First-principles data

DD-PBE0 on HSE06 geometries predicts that Sc on Hf's site in monoclinic HfO2 [P21/c] (charge +1, spin 1, about C1 symmetry, nucleus: O with 2 Hf at 2.16 to 2.27 Å and 1 Sc at 2.19 Å, 2.72 Å from the atom with the most spin) (remark: a lower, rearranged state exists) has a ¹⁷O Fermi contact term of -24.3 MHz, an anisotropic ¹⁷O hyperfine coupling constant b (A∥ = a + 2b) of -56.1 MHz, a ¹⁷O quadrupole coupling constant of -13.0 MHz and a Voronoi spin population of the atom of 0.789 electrons.

PBEsol on HSE06 geometries predicts that the Ga–Ga complex (Ga_Al–Ga_Al) in sapphire (Al2O3) (charge -1, spin 1/2, about C1 symmetry, nucleus: O with 2 Al at 1.80 to 1.89 Å and 1 Ga at 1.86 Å, 2.29 Å from the atom with the most spin) (remark: this charge is never the stable one) has a ¹⁷O Fermi contact term of -73.9 MHz, an anisotropic ¹⁷O hyperfine coupling constant b (A∥ = a + 2b) of -5.69 MHz, a ¹⁷O quadrupole coupling constant of -3.07 MHz and a Voronoi spin population of the atom of 0.046 electrons.

hybrid DFT (HSE06) predicts that Mn at the Zr position (Mn_Zr) in monoclinic ZrO2 (charge -2, spin 5/2, about C1 symmetry, nucleus: O with 2 Zr at 1.98 to 2.01 Å and 1 Mn at 2.24 Å, 2.24 Å from the atom with the most spin) has a ¹⁷O Fermi contact term of -6.65 MHz, an anisotropic ¹⁷O hyperfine coupling constant b (A∥ = a + 2b) of -1.30 MHz, a ¹⁷O quadrupole coupling constant of 0.61 MHz, an asymmetry parameter η of 0.71, a Voronoi spin population of the atom of 0.042 electrons and a local s-channel spin population (PAW-sphere projection) of 0.004 electrons.

PBEsol on HSE06 geometries predicts that Cr at the Ge position (Cr_Ge) in rutile GeO2 [#136] (charge +1, spin 1/2, about D2h symmetry, nucleus: O with 3 Ge at 1.88 to 1.90 Å, 3.44 Å from the atom with the most spin, mean of 4 alike) has a ¹⁷O Fermi contact term of -3.90 MHz, an anisotropic ¹⁷O hyperfine coupling constant b (A∥ = a + 2b) of -1.09 MHz, a ¹⁷O quadrupole coupling constant of 7.83 MHz and a Voronoi spin population of the atom of 0.004 electrons.

PBEsol on HSE06 geometries predicts that the Y–vacancy complex (Y_Zr–V_O) in ordered Hf0.5Zr0.5O2 [#7] (polar orthorhombic phase, Hf and Zr in alternate (001) planes, charge +2, spin 1/2, on the O site with 1 Hf and 2 Zr at a mean 2.11 Å, about C1 symmetry, nucleus: O with 2 Hf at 2.11 to 2.14 Å, 1 O at 2.30 Å and 1 Y at 2.35 Å, with the most spin) has a ¹⁷O Fermi contact term of -32.9 MHz, an anisotropic ¹⁷O hyperfine coupling constant b (A∥ = a + 2b) of -68.6 MHz, a ¹⁷O quadrupole coupling constant of -6.66 MHz and a Voronoi spin population of the atom of 0.448 electrons.

DD-PBE0 on HSE06 geometries predicts that the Hf–vacancy complex (Hf_Ga–V_Ga) in β-Ga2O3 (charge -1, spin 1/2, on the Ga site with 4 O at a mean 1.84 Å and the Ga site with 4 O at a mean 1.84 Å, about Cs symmetry, nucleus: O with 3 Ga at 1.86 to 2.04 Å, 2.73 Å from the atom with the most spin, mean of 2 alike) (remark: this charge is never the stable one) has a ¹⁷O Fermi contact term of -3.49 MHz, an anisotropic ¹⁷O hyperfine coupling constant b (A∥ = a + 2b) of -4.96 MHz, a ¹⁷O quadrupole coupling constant of -2.50 MHz and a Voronoi spin population of the atom of 0.025 electrons.

PBEsol on HSE06 geometries gives the Cu–Li complex (Cu_Zn–Li_Zn) in B4 ZnO (charge -1, spin 1/2, about Cs symmetry, nucleus: O with 3 Zn at 1.95 to 1.96 Å and 1 Cu at 2.00 Å, 2.0 Å from the atom with the most spin) a ¹⁷O Fermi contact term of -2.22 MHz, an anisotropic ¹⁷O hyperfine coupling constant b (A∥ = a + 2b) of -5.85 MHz and a Voronoi spin population of the atom of 0.034 electrons.

DD-PBE0 on HSE06 geometries gives Ni on Mg's site in MgO [Fm-3m] (charge 0, spin 1, about Oh symmetry, nucleus: O with 5 Mg at 2.10 Å and 1 Ni at 2.11 Å, 2.11 Å from the atom with the most spin, mean of 6 alike) a ¹⁷O Fermi contact term of -17.4 MHz, an anisotropic ¹⁷O hyperfine coupling constant b (A∥ = a + 2b) of -4.44 MHz, a ¹⁷O quadrupole coupling constant of -1.49 MHz and a Voronoi spin population of the atom of 0.037 electrons.

PBEsol on HSE06 geometries gives P at the Si position (P_Si) in zircon (ZrSiO4) (charge -2, spin 1/2, about C1 symmetry, nucleus: O with 1 P at 1.83 Å and 2 Zr at 2.04 to 2.09 Å, 1.83 Å from the atom with the most spin) (remark: this charge is never the stable one) a ¹⁷O Fermi contact term of -103 MHz, an anisotropic ¹⁷O hyperfine coupling constant b (A∥ = a + 2b) of -14.4 MHz and a Voronoi spin population of the atom of 0.107 electrons.